| compound | space group | system | method | remark | result |
|---|---|---|---|---|---|
| H-terminated Si(100)-(2×1), one H per surface dimer atom | - | reaction Si-H* + butanal → Si-(butanal·H)*, lateral cell area: 1.18 nm² | ωB97M-V//r²SCAN+rVV10 | not checked against measurements | E(adsorbed products) − E(separated reactants) -1.88 eV |
| gaseous GaMe2(OEt) | - | name: ethoxodimethylgallium | CCSD(T)//ωB97X-D3(BJ) | not checked against measurements | vertical ionization energy 9.75 eV; adiabatic ionization energy 8.90 eV |
| NiAl | Pm-3m | Mn migration by the vacancy mechanism, on Ni's site, paired with a vacancy of Ni | r²SCAN | - | magnetic moment of Mn at the transition state 3.21 μB; relaxation volume ΔV_rel at the transition state 8.2 Å3; d_min(Mn-Al) at the TS 2.53 Å; d_min(Mn-Ni) at the TS 2.80 Å |
| Er-substituted polar orthorhombic HfO2 with Er on 6.25% of cation sites and 1.56% of the O sites vacant to compensate it | - | zero stress, single Hf30Er2O63 SQS, homogeneous polarization switching via Pbcm, O ions crossing the cation planes | HSE06 on r²SCAN+rVV10 geometries | not checked against measurements | barrier height for polarization switching 193.6 meV per formula unit |
| CO adsorbed on Co/Si-terminated CoSi2(110) | - | - | r²SCAN+rVV10//rev-vdW-DF2 | the same calculation in rev-vdW-DF2 missed its lab check on binding energies | Gibbs adsorption energy within the harmonic approximation at 200 °C and 10 Pa -0.69 eV; Gibbs adsorption energy within the harmonic approximation at 300 °C and 10 Pa -0.46 eV; Gibbs adsorption energy within the harmonic approximation at 400 °C and 10 Pa -0.23 eV |
| the gas-phase reaction SiHCl3 + HF → SiFCl3 + H2 | - | - | transition-state theory on ωB97M(2)//PBE0-D3(BJ) | not checked against measurements; the barrier from the reactants' complex may be much higher | log10(k_obs/s⁻¹) under pseudo-first-order conditions, 100 Pa co-reactant, 200 °C -13.1; log10(k_obs/s⁻¹) under pseudo-first-order conditions, 100 Pa co-reactant, 300 °C -10.3; log10(k_obs/s⁻¹) under pseudo-first-order conditions, 100 Pa co-reactant, 400 °C -8.3 |
| amorphous In-Ga-Zn oxide (In:Ga:Zn = 4:2:3) | - | H atom (of a hydroxyl; nearest O at 0.989 and 1.73 Å; its O has Zn at 2.10 Å (which has 4 O), In at 2.16 Å (6 O), In at 2.25 Å (6 O)) at interstitial H (charge +1; as a hydroxyl; nearest metals Zn at 2.4 Å, Zn at 2.5 Å, Ga at 2.6 Å, In at 2.7 Å and In at 2.8 Å) | HSE06 on r²SCAN geometries | such values missed their lab check, which had only other elements; a learned potential made the glass | quadrupolar coupling C_Q(²H) 0.216 MHz; EFG asymmetry parameter η 0.04 |
| H interstitial in amorphous Ga2O3 | - | 180-atom model no. 6 | HSE06 (relaxed in HSE06) + transition-state theory with r²SCAN prefactors | a learned potential made the glass; the activation energy is too high, to judge by measurements | log10 of the defect diffusion coefficient in cm²/s at 100 °C, with the Fermi level at the CBM and trapping at charge -1 -23.1; log10 of the defect diffusion coefficient in cm²/s at 200 °C, with the Fermi level at the CBM and trapping at charge -1 -18.7; log10 of the defect diffusion coefficient in cm²/s at 300 °C, with the Fermi level at the CBM and trapping at charge -1 -15.8; log10 of the defect diffusion coefficient in cm²/s at 400 °C, with the Fermi level at the CBM and trapping at charge -1 -13.7 |